crystal, space group, case, functional, result
monoclinic Y4CuIn(0 1 0) surface, "P2_1/m, No. 11", film thickness 13.9 Å, HSE06, work function 2.7 eV
YTi2Ga2, I4/mmm, "(100) surface, 8.0 Å film", HISS, density of states within about 0.2 eV of the Fermi level 0.387 states/eV per atom; spin polarisation near the Fermi level -34.02 %; largest spin moment on one atom 1.584 μB